We ran r2SCAN+rVV10//rev-vdW-DF2 on the step ZnCl(ad) + H(ad) → HCl(ad) + Zn(ad) on the Cu (111) facet (remark: the same calculation in rev-vdW-DF2 missed its lab check) and found that its transition-state energy relative to the separately adsorbed reactants is 1.70 eV.